compound, space group, theory, bulk modulus [GPa], observed
Co2AgCu2, C2/m, EAM (force field), 130, -
Ag3W, Fm-3m, vdW-DF-cx, 169, -
KRbHg7, P3m1, MACE-MPA-0 (machine-learned potential), 10, -
In2PO5, P-1, PBE, 81, -
Cs2InAlCl6, Fm-3m, PBEsol, 24, -
Zr2AlAsTe2, P-4m2, PBE+D3(BJ), 95, -
VWN2, Imm2, MACE-MPA-0 (machine-learned potential), 335, -
La2BiAlO6, R-3, PBE, 119, -
La12AlGaAs2, I4/mmm, PET-OMat-S (machine-learned potential), 42, -
BaSrCuO3, C2/m, MACE-MPA-0 (machine-learned potential), 88, -
Sc2InGaO6, R3, PBEsol, 186, -
diamond (C), -, r2SCAN, 451, bulk modulus = 443 GPa (diamond)
Sc2TaNbRu4Si4, Pm, PET-OMat-S (machine-learned potential), 190, -
ScBi2SbTe6, Cm, PET-MAD-S 1.6+D3(BJ) (machine-learned potential), 30, -
Ge5Si7, Cm, GFN1-xTB (tight binding), 79, -
Na2Ga2Si3GeO12, P1, MACE-MPA-0 (machine-learned potential), 107, -
ScSbSe2Te, R3m, rev-vdW-DF2, 40, -
YGa2AlN4, Cmm2, MACE-MPA-0+D3(BJ) (machine-learned potential), 149, -
Li2In5Ag, I4/mmm, PET-OMat-S (machine-learned potential), 39, -
Bi2Sb2Te5Se, Cm, MACE-MPA-0 (machine-learned potential), 20, -
ordered Al0.25Ga0.75Sb, P-43m, r2SCAN, 55, -
rocksalt GaAs, -, PBEsol, 83, "GaAs (zincblende, F-43m): bulk modulus = 77 GPa"
BiRuO3, R3c, PBE, 141, -
Al6AsP5, P31m, PBE, 80, -
In5AlAs4P2, Pmm2, PET-OMat-S (machine-learned potential), 54, -
Ga6PN5, P31m, r2SCAN, 168, -
TaW6, Fmmm, SevenNet-0 (machine-learned potential), 273, -
CsRbKScH6, F-43m, PBE, 18, -
Cd2AsI, P3m1, PBE+D3(BJ), 27, -
ordered ZrBr2.5Cl1.5, P1, PET-MAD-S 1.6+D3(BJ) (machine-learned potential), 12, -
InAlO3, R32, SevenNet-0 (machine-learned potential), 179, -
MgZnHf2O6, R3, PBE, 170, -